Computed values

compound, space group, case, functional, remark, result
hexagonal tantalum nitride (Ta₅N₆), P6₃/mcm, interstitial cobalt (Coᵢ) diffusion, optB86b-vdW on r2SCAN geometries, "not checked against measurements; a lower path may be missing; may be a little too low, as the path may rely on the cell's periodic images", migration barrier (within the (001) plane) 3.50 eV; upper bound on the migration barrier (in all three dimensions) 6.34 eV; solution energy at the highest saddle (against bulk Co) 6.12 eV
V2AlC, P63/mmc, "Rh migration by the vacancy mechanism, on Al's site, paired with a vacancy of Al", r2SCAN, not checked against measurements; activation energies built on it missed their lab check, migration barrier (within the (001) plane) 1.01 eV; top of the highest hop in which the guest moves (above the lowest guest-vacancy pair) 1.01 eV
NiSi, Pnma, "K migration by the vacancy mechanism, on Si's site, paired with a vacancy of Si, axes b < a < c", PBEsol on r2SCAN geometries, not checked against measurements; an upper bound; activation energies built on it missed their lab check, migration barrier (along [010]) 1.19 eV; upper bound on the migration barrier (in all three dimensions) 2.30 eV; top of the highest hop in which the guest moves (above the lowest guest-vacancy pair) 0.34 eV
diffusion of the substitutional Ru–Al-vacancy pair along the Σ3 (112)[11̄0] STGB of CsCl-type RhAl, -, -, PBEsol, "not checked against measurements; the defect's lowest form includes an antisite, and might come apart; a path might leave an antisite behind; not relaxed in its magnetic state", migration barrier (along [11-1]) 3.08 eV
TiB2, P6/mmm, Mg migration by the interstitial mechanism, optB86b-vdW on r2SCAN geometries, not checked against measurements, "migration barrier (within the (001) plane) 0.58 eV; migration barrier (in all three dimensions) 1.40 eV; energy of the true interstitial above the lowest form, where it takes a host atom's site 0.11 eV; migration barrier as a true interstitial, never resting on a host atom's site 0.47 eV"
trigonal tungsten hemicarbide, P3̄1m, "niobium diffusing by the vacancy mechanism, on W's site, paired with a vacancy of W", RPBE on r2SCAN geometries, not checked against measurements; activation energies built on it missed their lab check, migration barrier (in all three dimensions) 3.03 eV; top of the highest hop in which the guest moves (above the lowest guest-vacancy pair) 2.93 eV
tetragonal iridium(IV) oxide, P4₂/mnm, interstitial silicon (Siᵢ) diffusion, HSE06 on r2SCAN geometries, not checked against measurements; a hybrid on so coarse a k-mesh is unreliable in a metal, migration barrier (along [001]) 1.01 eV
orthorhombic zirconium disilicide, Cmcm, "potassium diffusing by the vacancy mechanism, on Si's site, paired with a vacancy of Si, axes c < a < b", r2SCAN, not checked against measurements; activation energies built on it missed their lab check, migration barrier (along [100]) 1.84 eV; upper bound on the migration barrier (within the (010) plane) 1.89 eV; upper bound on the migration barrier (in all three dimensions) 3.15 eV; top of the highest hop in which the guest moves (above the lowest guest-vacancy pair) 1.84 eV
diffusion of the pair of substitutional W and a vacancy on Ni sites along the Σ5 (310)[001] symmetric tilt grain boundary in CsCl-type NiAl, -, -, r2SCAN, not checked against measurements; a path might leave an antisite behind; a lower path may exist, "migration barrier (along [1-30]) 4.07 eV; migration barrier in the easiest direction minus the bulk's -0.30 eV; migration barrier in the easiest direction minus the bulk's, plus the segregation energy -1.62 eV"
diffusion of the interstitial C along the Σ11 (113)[1-10] symmetric tilt grain boundary in fluorite CoSi2, -, -, r2SCAN, not checked against measurements, migration barrier (along [1-10]) 1.23 eV; migration barrier (along [33-2]) 2.41 eV
diffusion of the interstitial H along the Σ7 (321)[-111] symmetric tilt grain boundary in CsCl-type RuAl, -, -, RPBE, not checked against measurements, "migration barrier (along [-111]) 0.43 eV; migration barrier (along [1-45]) 0.61 eV; migration barrier in the easiest direction minus the bulk's 0.24 eV; migration barrier in the easiest direction minus the bulk's, plus the segregation energy -0.17 eV"
tetragonal tungsten silicide, I4/mmm, interstitial antimony (Sbᵢ) diffusion, PBEsol on r2SCAN geometries, not checked against measurements, migration barrier (within the (001) plane) 2.95 eV; upper bound on the migration barrier (in all three dimensions) 4.03 eV
cubic intermetallic RuTi, Pm3̄m, "indium diffusing by the vacancy mechanism, on Ru's site, paired with a vacancy of Ru", PBEsol on r2SCAN geometries, not checked against measurements; a structure wasn't relaxed in its final electronic state; an upper bound; activation energies built on it missed their lab check, migration barrier (in all three dimensions) 4.07 eV; top of the highest hop in which the guest moves (above the lowest guest-vacancy pair) 1.42 eV
rhombohedral LaAlO3, R-3c, "Ru migration by the interstitial mechanism, path: the lowest for long-range travel, charge +1", PBEsol, an unconfirmed saddle; not checked against measurements, migration barrier 2.32 eV
diffusion of the pair of substitutional Ni and a vacancy on Al sites along the (112)[1-10] symmetric tilt grain boundary in θ-CuAl2, -, -, PBEsol, "not checked against measurements; the defect's lowest form includes an antisite, and might come apart; a path might leave an antisite behind; a lower path may exist", "migration barrier (along [1-10]) 1.58 eV; migration barrier (along [11-1]) 1.58 eV; migration barrier in the easiest direction minus the bulk's 0.75 eV; migration barrier in the easiest direction minus the bulk's, plus the segregation energy -1.57 eV"
cubic intermetallic Mo₃Al, Pm3̄n, "rhenium diffusing by the vacancy mechanism, on Mo's site, paired with a vacancy of Mo", PBEsol on r2SCAN geometries, not checked against measurements; an upper bound; activation energies built on it missed their lab check, migration barrier (along [100]) 3.53 eV; upper bound on the migration barrier (in all three dimensions) 3.84 eV; top of the highest hop in which the guest moves (above the lowest guest-vacancy pair) 2.25 eV
zinc blende indium monophosphide, -, "interstitial antimony (Sbᵢ) diffusion, path: the lowest for long-range travel, charge +3", r2SCAN, -, migration barrier 0.83 eV
tetragonal moly disilicide, I4/mmm, "antimony diffusing by the vacancy mechanism, on Si's site, paired with a vacancy of Si", optB86b-vdW on r2SCAN geometries, not checked against measurements; activation energies built on it missed their lab check, migration barrier (within the (001) plane) 0.90 eV; upper bound on the migration barrier (in all three dimensions) 1.64 eV; top of the highest hop in which the guest moves (above the lowest guest-vacancy pair) 0.77 eV
alpha-quartz germanium oxide, -, "interstitial sulfur (Sᵢ) diffusion, path: the lowest for long-range travel, charge +2", HSE06, not checked against measurements, migration barrier 1.25 eV
monoclinic zirconium oxide, -, "interstitial platinum (Ptᵢ) diffusion, path: the lowest for long-range travel along one line, charge +2", HSE06, not checked against measurements, migration barrier 3.91 eV
HfSiO4, I41/amd, "Pt migration by the interstitial mechanism, path: the lowest for long-range travel along one line, charge 0", r2SCAN, not checked against measurements, migration barrier 0.81 eV; migration volume (positive if pressure raises the barrier) 2.0 Å³; slope of the migration barrier with tensile biaxial strain in the (001) plane -71 meV/%; slope of the migration barrier with tensile strain under uniaxial stress along [100] (minimum over orientations) -35 meV/%; slope of the migration barrier with tensile strain under uniaxial stress along [100] (maximum over orientations) -32 meV/%
diffusion of the pair of substitutional Cl and a vacancy on Si sites along the coherent interface of C54 TiSi2(001) with O-terminated α-quartz SiO2(0001), -, "matched at 1:1 surface cells, rotated by 0.1°, SiO2 strained by -2.9% and -3.4%, with a the shortest axis and c the longest", RPBE, the same calculation in r2SCAN missed its lab check; an idealized interface, "migration barrier (along [110]) 2.52 eV; migration barrier (in the plane, perpendicular to [110]) 2.52 eV; migration barrier in the easiest direction minus the bulk's 1.40 eV; migration barrier in the easiest direction minus the bulk's, plus the segregation energy -2.22 eV"
hexagonal niobium diboride, P6/mmm, "manganese diffusing by the vacancy mechanism, on Nb's site, paired with a vacancy of Nb", RPBE on r2SCAN geometries, not checked against measurements; an upper bound; activation energies built on it missed their lab check, migration barrier (within the (001) plane) 5.06 eV; upper bound on the migration barrier (in all three dimensions) 7.09 eV; top of the highest hop in which the guest moves (above the lowest guest-vacancy pair) 1.91 eV
θ-aluminium oxide, C2/m, "vacancy-assisted diffusion of substitutional sulfur on oxygen sites, path: the lowest for long-range travel along one line, charge +2", PBEsol, not checked against measurements, migration barrier 1.99 eV